DFT results

gaseous MoCp(OH), name: (cyclopentadienyl)(hydroxo)molybdenum
functional: ωB97M-V//ωB97X-D3(BJ)
change in the cation's energy on relaxing from the neutral's geometry: -0.22 eV
change in the anion's energy on relaxing from the neutral's geometry: -0.02 eV

gaseous AlHMe, name: hydrido(methyl)aluminium
functional: ωB97M-V//ωB97X-D3(BJ)
change in the cation's energy on relaxing from the neutral's geometry: -0.86 eV
change in the anion's energy on relaxing from the neutral's geometry: -0.30 eV

gaseous SbH2(OMe), name: dihydrido(methoxo)antimony
functional: ωB97M-V//ωB97X-D3(BJ)
change in the cation's energy on relaxing from the neutral's geometry: -0.87 eV

gaseous GeMe3(CH2Ph), name: (benzyl)trimethylgermane
functional: ωB97M-V//ωB97X-D3(BJ)
change in the cation's energy on relaxing from the neutral's geometry: -0.47 eV

gaseous Si(CH2Ph)F3, name: (benzyl)trifluorosilane
functional: ωB97M-V//ωB97X-D3(BJ)
change in the cation's energy on relaxing from the neutral's geometry: -0.26 eV

gaseous HfCl2(OEt), name: dichloro(ethoxo)hafnium
functional: ωB97M-V//ωB97X-D3(BJ)
change in the cation's energy on relaxing from the neutral's geometry: -0.27 eV
change in the anion's energy on relaxing from the neutral's geometry: -0.03 eV

gaseous Li(OAc), name: (acetato)lithium
functional: ωB97M-V//ωB97X-D3(BJ)
change in the cation's energy on relaxing from the neutral's geometry: -0.89 eV

gaseous ZrOBr2, name: dibromooxozirconium
functional: ωB97M-V//ωB97X-D3(BJ)
change in the cation's energy on relaxing from the neutral's geometry: -0.87 eV
change in the anion's energy on relaxing from the neutral's geometry: -0.16 eV

gaseous Mo(allyl)(CO)2, name: (allyl)dicarbonylmolybdenum
functional: ωB97M-V//ωB97X-D3(BJ)
remark: a ground state's spin is unsure
change in the cation's energy on relaxing from the neutral's geometry: -0.65 eV
change in the anion's energy on relaxing from the neutral's geometry: -0.25 eV

gaseous SbHCl2, name: dichlorohydridoantimony
functional: ωB97M-V//ωB97X-D3(BJ)
change in the cation's energy on relaxing from the neutral's geometry (the cation is rearranged): -1.09 eV
change in the anion's energy on relaxing from the neutral's geometry: -1.62 eV

gaseous CrO2Cl2, name: dichlorodioxochromium
functional: ωB97M-V//ωB97X-D3(BJ)
change in the cation's energy on relaxing from the neutral's geometry (the cation is rearranged): -0.79 eV
change in the anion's energy on relaxing from the neutral's geometry: -0.48 eV

gaseous Pt(MeCp)Me3, name: trimethyl(methylcyclopentadienyl)platinum
functional: ωB97M-V//ωB97X-D3(BJ)
change in the cation's energy on relaxing from the neutral's geometry: -0.37 eV

gaseous HfCl3(NSi2H6), name: trichloro(disilylamido)hafnium
functional: ωB97M-V//ωB97X-D3(BJ)
change in the cation's energy on relaxing from the neutral's geometry: -0.71 eV
change in the anion's energy on relaxing from the neutral's geometry: -0.77 eV

gaseous GaMe(PH3), name: methyl(phosphine)gallium
functional: ωB97M-V//ωB97X-D3(BJ)
change in the cation's energy on relaxing from the neutral's geometry: -0.46 eV

gaseous Ni(OH)(acac), name: (acetylacetonato)(hydroxo)nickel
functional: ωB97M-V//ωB97X-D3(BJ)
remark: a ground state's spin is unsure; spin-contaminated
change in the cation's energy on relaxing from the neutral's geometry: -0.37 eV

gaseous GaF(OH), name: fluoro(hydroxo)gallium
functional: ωB97M-V//ωB97X-D3(BJ)
change in the cation's energy on relaxing from the neutral's geometry: -1.14 eV
change in the anion's energy on relaxing from the neutral's geometry: -0.51 eV